Calculations on Ag15CuTa15NbO48 (P1, #1) with r2SCANh yield a formation energy ΔE_cp relative to the most competing phases of 19 meV atom⁻¹.
Calculations on In2Ta4O11 (R-3c, #167) with DFT (r2SCAN) (remark: with spin-orbit coupling) yield a formation energy ΔE_cp relative to the most competing phases of 52 meV atom⁻¹.
Calculations on Cr2MnGeC6Te2 (P3m1) with DFT (r2SCAN) yield a formation energy ΔE_cp relative to the most competing phases of 78 meV atom⁻¹ and a DOS(E_F) of 0.24 per eV per atom.
With DFT (r2SCAN), we obtain for Li2Cu2SiTe3Se (Pnma, #62) a formation energy ΔE_cp relative to the most competing phases of 52 meV atom⁻¹.
Calculations on CuInTe2 (P2_12_12_1, #19) with r2SCAN+rVV10 yield a formation energy ΔE_cp relative to the most competing phases of 59 meV atom⁻¹.
Calculations on GeO2 (Pbca, #61) with r2SCAN+rVV10 yield a formation energy ΔE_cp relative to the most competing phases of 67 meV atom⁻¹.
With DFT (r2SCAN), we obtain for Sn5TaO8 (P-4b2, #117) (remark: with spin-orbit coupling) a formation energy ΔE_cp relative to the most competing phases of 134 meV atom⁻¹.
Calculations on Y17Zr20N40 (R3m, #160) with DFT (r2SCAN) yield a formation energy ΔE_cp relative to the most competing phases of 52 meV atom⁻¹, an energy of cohesion of 6.77 eV per atom and a DOS(E_F) of 0.15 per eV per atom.
Calculations on CaPtSiO5 (P-1, #2) with DFT (r2SCAN) yield a formation energy ΔE_cp relative to the most competing phases of 46 meV atom⁻¹.
With r2SCAN+rVV10, we obtain for ZnIn10Al8SiP20 (P1, #1) a formation energy ΔE_cp relative to the most competing phases of 12 meV atom⁻¹.
With r2SCAN+rVV10, we obtain for NbXeF7 (P2_1/c, #14) a formation energy ΔE_cp relative to the most competing phases of 16 meV atom⁻¹.
Calculations on KV6Si8O24 (C2/m, #12) with DFT (r2SCAN) yield a formation energy ΔE_cp relative to the most competing phases of 13 meV atom⁻¹ and a DOS(E_F) of 0.27 per eV per atom.
With r2SCANh, we obtain for Ca23InPaW7O48 (P-1, #2) a formation energy ΔE_cp relative to the most competing phases of 20 meV atom⁻¹.
Calculations on CaY2MgAl2Hf2O12 (I-42d, #122) with DFT (r2SCAN) yield a formation energy ΔE_cp relative to the most competing phases of 8 meV atom⁻¹.
Calculations on BN (R3m, #160) with DFT (r2SCAN) yield a formation energy ΔE_cp relative to the most competing phases of 66 meV atom⁻¹.
With r2SCAN+rVV10, we obtain for AgAu2In3O6 (C2/m, #12) a formation energy ΔE_cp relative to the most competing phases of 21 meV atom⁻¹.
With DFT (r2SCAN), we obtain for LuZr2TaPbC3 (P63mc) a formation energy ΔE_cp relative to the most competing phases of 12 meV atom⁻¹ and a DOS(E_F) of 0.29 per eV per atom.
With DFT (r2SCAN), we obtain for BiGeBO5 (P3_1, #144) (remark: with spin-orbit coupling) a formation energy ΔE_cp relative to the most competing phases of 54 meV atom⁻¹.
Calculations on MnSiTe3 (P-31m, #162) with DFT (r2SCAN) yield a formation energy ΔE_cp relative to the most competing phases of 7 meV atom⁻¹ and a DOS(E_F) of 0.45 per eV per atom.
Calculations on Y4Mg4ON2Se5BrF (P-1) with r2SCAN+rVV10 yield a formation energy ΔE_cp relative to the most competing phases of 26 meV atom⁻¹.
With r2SCAN+rVV10, we obtain for KBiWMoO8 (I-4, #82) a formation energy ΔE_cp relative to the most competing phases of 32 meV atom⁻¹.
Calculations on BiCu15CdZn8Ge7S32 (P1, #1) with r2SCANh (remark: with spin-orbit coupling) yield a formation energy ΔE_cp relative to the most competing phases of 26 meV atom⁻¹.
Calculations on Li2Mg2Hg3Al2S9 (P1, #1) with r2SCAN+rVV10 yield a formation energy ΔE_cp relative to the most competing phases of 46 meV atom⁻¹.
With r2SCAN+rVV10, we obtain for In (Cmcm) a formation energy ΔE_cp relative to the most competing phases of -7 meV atom⁻¹ and a DOS(E_F) of 0.41 per eV per atom.
Calculations on YAlO3 (R-3c) with DFT (r2SCAN) yield a formation energy ΔE_cp relative to the most competing phases of 26 meV atom⁻¹.
Calculations on HfC (P6_3/mmc, #194) with DFT (r2SCAN) yield a formation energy ΔE_cp relative to the most competing phases of 87 meV atom⁻¹ and a DOS(E_F) of 0.14 per eV per atom.
With DFT (r2SCAN), we obtain for Lu7HfW11SbO48 (P1, #1) a formation energy ΔE_cp relative to the most competing phases of 22 meV atom⁻¹.
With r2SCAN+rVV10, we obtain for CsCuSiTe2S (C222_1, #20) a formation energy ΔE_cp relative to the most competing phases of 95 meV atom⁻¹.
Calculations on LiMgB3C3 (R-3c, #167) with DFT (r2SCAN) yield a formation energy ΔE_cp relative to the most competing phases of 46 meV atom⁻¹ and an energy of cohesion of 5.85 eV per atom.
With DFT (r2SCAN), we obtain for Zn30SiTe29 (P1, #1) a formation energy ΔE_cp relative to the most competing phases of 40 meV atom⁻¹ and a DOS(E_F) of 0.11 per eV per atom.
Calculations on Bi5GaGeSi5O21 (P1) with B3LYP (remark: with spin-orbit coupling) yield a formation energy ΔE_cp relative to the most competing phases of 81 meV atom⁻¹.
Calculations on Na2Mg2Zr8Cd3N4 (P3m1, #156) with DFT (r2SCAN) yield a formation energy ΔE_cp relative to the most competing phases of 38 meV atom⁻¹ and a DOS(E_F) of 0.35 per eV per atom.